Formula, Symmetry, System, Theory, Remark, Result
orthorhombic ZrSi₂, No. 63, "rhodium diffusion via vacancies, Si-site substitution with a V_Si partner, c < a < b setting", r²SCAN, -, q_Bader(Rh) at the transition state -0.80 e; magnetic moment of Rh at the transition state 0 Bohr magnetons; defect relaxation volume in the saddle-point configuration -0.9 Å^3; nearest rhodium-silicon distance at the transition state 2.49 angstrom; nearest rhodium-zirconium distance at the transition state 2.71 angstrom
one Rh interstitial in phosphorus-doped silica glass with one P per eight Si, -, "defect charge 0, ensemble average over cells", r²SCAN, the glass is a bond-switching model, "Bader charge of rhodium (Rh) at the saddle point of the diffusion hop 0.09 e; transition-state total magnetic moment for migration 1 Bohr magnetons; d_min(Rh–X), X = any atom, migration saddle point 2.17 angstrom; host strain energy at the saddle point of the hop 0.74 eV"
excess Rh atom in non-crystalline La₂Si₂O₇, -, "defect charge +3, energetically preferred site of each cell, arithmetic mean over cells", r²SCAN, a learned potential made the glass, Bader charge of Rh 1.26 e; net spin moment 1 Bohr magnetons